Calculated properties

r2SCAN gives Rb$_{4}$Au$_{4}$Se$_{3}$S (Imm2, No. 44) a formation energy per atom of -0.87 eV per atom.
TM predicts that Hf2ZrTaN4 (Pmm2) has a computed E$_{gap}$ of 0.00 eV.
r2SCAN+D3(BJ)-ATM predicts that ZrTiMoLi (F$\bar{4}$3m, No. 216) has a computed E$_{gap}$ of 0.00 eV.
HSEsol predicts that CdZrZnSn (Pmmm, No. 47) has a N(E) within ~0.2 eV of E$_{F}$ of 0.263 states/eV per atom and a mean magnitude of the group velocity on the Fermi surface of 8.055 10⁵ m/s.